Crystal  Symmetry  Theory  Unit cell dimension a [Å]  b lattice parameter [Å]  Lattice constant c [Å]
Ag4SeTe  Pc  DFT (PBEsol)  7.699  4.343  8.840